PET-OMat-S+D3(BJ) (machine-learned potential) gives chalcopyrite MgSiN2 a volume of 10.5 Å³ per atom.

r2SCAN+SOC predicts that TaMo4W (space group Amm2) has a volume of 16.0 Å³ per atom.

LDA gives VAu (space group Pmma) a volume of 14.6 Å³ per atom.

HSE06 gives KScSe2 (space group R-3m) a volume of 26.2 Å³ per atom.

HSE06 predicts that Li2AuAs (space group P6_3/mmc) has a volume of 16.8 Å³ per atom.

PBEsol gives ScInZnSe3 (space group Cmcm) (+1% biaxial strain in the (010) plane) a volume of 23.6 Å³ per atom.

LAK predicts that TaIrRhZn (space group I-4m2) (+1.5% uniaxial strain along [001]) has a volume of 15.3 Å³ per atom.

mBEEF predicts that MgScIrPt (space group F-43m) has a volume of 15.8 Å³ per atom.